Crystal  Symmetry  System  Method  Result
Ga1 Mn6 Sc1 Sn5  P6̄m2, hexagonal  -  r2SCAN meta-GGA  formation energy -0.18 eV/atom
FeCo4Ni7  P-1  neutral Ni vacancy, Ni-rich  r2SCAN meta-GGA  formation energy 1.59 eV